* adlayer of Me-amd on Al/Cu-terminated η2-CuAl(001) (axes b < c < a), 1.23 nm² cell, Me-amd: N,N'-dimethylacetamidinate: optB88-vdW//rev-vdW-DF2 (remark: not checked against measurements) mean formation energy per adsorbate (0.8 per nm², against CH4(g), NH3(g) and H2(g)) 1.89 eV, mean formation energy per adsorbate (1.6 per nm², against CH4(g), NH3(g) and H2(g)) 1.94 eV, mean formation energy per adsorbate (2.4 per nm², against CH4(g), NH3(g) and H2(g)) 1.99 eV, mean formation energy per adsorbate (3.2 per nm², against CH4(g), NH3(g) and H2(g)) 2.21 eV, mean formation energy per adsorbate (4.1 per nm², against CH4(g), NH3(g) and H2(g)) 2.77 eV
* bare β-Ga2O3(010), N atom (bonded to 2 C and Hf, and to Ga of the surface; N-C 1.47 to 1.48 Å, N-Hf 2.52 Å, N-surface Ga 1.94 Å; one of 2 alike) of intact adsorbed Hf(NMe2)4, coverage 0.73 per nm²: r2SCAN ΔSCF on r2SCAN+rVV10 geometries (remark: its lab check passed, but had no case like this; the surface is metastable, as it has a lower form; partly dissociated, with a bond stretched by over 18%; a bond of the surface opens) core-level N 1s binding energy (from the vacuum level of the adsorbate-free surface, calibrated to one measured line) 404.41 eV